First-principles data

We ran LAK on r2SCAN geometries on a metal with a share of the trapped electrons at interstitial H (charge -1; with two electrons trapped on metals) in reduced-density amorphous InGaZnO4 (ρ = 5.53 g cm⁻³) (remark: such values missed their lab check, which had only other elements; a learned potential made the glass; some sites may ionize in a larger cell; some sites aren't minima in HSE06; most sites include a lasting rearrangement of the glass; most sites are probably less stable than at charge +1) and found that its mean magnitude of the ¹¹⁵In quadrupolar coupling constant C_Q over 38 sites where that atom is In is 274 MHz, its ¹¹⁵In C_Q magnitude (min. of 38 In sites) is 112 MHz, its maximum magnitude of the ¹¹⁵In quadrupolar coupling constant C_Q over 38 In sites is 575 MHz, its ¹¹⁵In NQCC (C_Q) magnitude scatter (1σ, N = 38 In sites) is 98 MHz, its average absolute ¹¹⁵In quadrupole coupling constant C_Q for the 10 sites where In is bonded to 3 O is 313 MHz and its average absolute ¹¹⁵In quadrupole coupling constant C_Q for the 22 sites where In is bonded to 4 O is 258 MHz.